Q: What does r2SCAN give for B3Ir3Ru4 [P63mc, #186]?
A: The formation energy is -0.09 eV per atom.

Task: estimate the r2SCAN result for N2U [Fm-3m, #225].
Answer: net magnetic moment 0.00 μB per atom

Q: What does r2SCAN+U give for NaCoFeF6 [P312]?
A: The volume is 12.5 Å³ per atom.

Task: estimate the r2SCAN result for AgIO3 [P212121, #19].
Answer: electronic permittivity by r2SCAN 4.30

Q: What does r2SCAN give for Mn2NaSbSe [I41md, #109]?
A: The net magnetic moment is 0.00 μB per atom.

Q: What does r2SCAN+U give for Cr2Li3O5 [P-1, #2]?
A: The volume is 8.5 Å³ per atom.

Task: estimate the DD-r2SCANH with spin-orbit coupling result for Lu2Mo3O12 [C2/c, #15].
Answer: theoretical band gap 5.43 eV

Q: What does r2SCAN+rVV10 give for LiCaH3 [Pm-3m]?
A: The volume is 9.3 Å³ per atom.